* amorphous indium gallium oxide with an atomic In:Ga ratio of 1:2, O atom (of a hydroxyl; neighbours Ga at 1.87 Å (which has 4 O), In at 2.17 Å (6 O); H at 1.016 Å; 1.02 Å from the defect) at interstitial H (charge +1; as a hydroxyl; nearest metals Ga at 2.3 Å, In at 2.5 Å, Ga at 2.7 Å, Ga at 2.8 Å and In at 3.1 Å): LAK on r²SCAN geometries (remark: such values missed their lab check; a learned potential made the glass) ¹⁷O QCC (C_Q) 4.17 MHz, ηQ 0.86
* In2O3 (amorphous), O atom (bonded to 4 In; 3.08 Å from the defect) at an O vacancy (charge +2; the missing O was bonded to 3 In; nearest metals In at 2.1 Å, In at 2.1 Å, In at 2.3 Å, In at 3.5 Å and In at 3.6 Å): HSE06 on r²SCAN geometries (remark: such values missed their lab check; a learned potential made the glass; includes a lasting rearrangement of the glass) ¹⁷O QCC (C_Q) 2.65 MHz
* amorphous In-Zn oxide (In:Zn = 1:1), O atom (neighbours Zn at 1.90 Å (which has 4 O), Zn at 1.96 Å (4 O), In at 2.18 Å (5 O), In at 2.44 Å (6 O); 1.56 Å from the defect) at an O vacancy (charge +2; the missing O was bonded to 3 In and 2 Zn; nearest metals In at 2.0 Å, In at 2.4 Å, Zn at 2.5 Å, Zn at 2.7 Å and In at 2.7 Å): DFT-r2SCAN (remark: such values missed their lab check; a learned potential made the glass) ¹⁷O QCC (C_Q) 1.44 MHz, ηQ 0.49
* amorphous indium gallium zinc oxide with an atomic ratio of In:Ga:Zn = 10:1:1, O atom (bonded to 3 In and 1 Ga at 2.00 to 2.41 Å), undefected host, quenched structure no. 2: DFT-r2SCAN (remark: such values missed their lab check; a learned potential made the glass) ¹⁷O QCC (C_Q) 2.72 MHz, ηQ 0.79
* a-InGaZnO4 cooled at a rate of 270 × 10¹² K/s, O atom (bonded to 1 In and 3 Zn; 3.08 Å from the defect) at interstitial H (charge -1; as H on metal; nearest metals Ga at 1.6 Å, Zn at 3.0 Å, In at 3.0 Å, Zn at 3.1 Å and Ga at 3.2 Å): DFT-r2SCAN (remark: such values missed their lab check; a learned potential made the glass; usually not the lowest form at this charge; includes a lasting rearrangement of the glass) ¹⁷O QCC (C_Q) 1.97 MHz, ηQ 0.78
* amorphous indium gallium oxide with an atomic In:Ga ratio of 1:1, O atom (bonded to 3 In; to 4 In without the defect; 2.69 Å from the defect) at an O vacancy holding one H (charge -1; as H on metal; the missing O was bonded to 3 In; nearest metals In at 1.6 Å, In at 2.1 Å, Ga at 3.1 Å, In at 3.5 Å and In at 3.6 Å): LAK on r²SCAN geometries (remark: such values missed their lab check; a learned potential made the glass; it may ionize in a larger cell; metals trap two of the electrons, and in HSE06 such forms are almost never as stable as charge +1) ¹⁷O QCC (C_Q) 4.25 MHz
* amorphous indium gallium zinc oxide with an atomic ratio of In:Ga:Zn = 2:1:1, O atom (bonded to 3 In and 1 Zn; to 2 In and 1 Zn without the defect; 3.63 Å from the defect) at interstitial H (charge -1; as a hydroxyl; nearest metals In at 2.7 Å, In at 2.8 Å, In at 2.9 Å, Ga at 2.9 Å and Ga at 2.9 Å): LAK on r²SCAN geometries (remark: such values missed their lab check; a learned potential made the glass; metals trap two of the electrons, and in HSE06 such forms are almost never as stable as charge +1; includes a lasting rearrangement of the glass; the sign means little, as η is near 1) ¹⁷O QCC (C_Q) 2.83 MHz
* amorphous indium gallium zinc oxide with an atomic ratio of In:Ga:Zn = 1:3:2, O atom (bonded to 1 In, 1 Ga and 1 Zn at 1.84 to 2.09 Å), undefected host, quenched structure no. 4: HSE06 on r²SCAN geometries (remark: such values missed their lab check; a learned potential made the glass) ¹⁷O QCC (C_Q) 5.14 MHz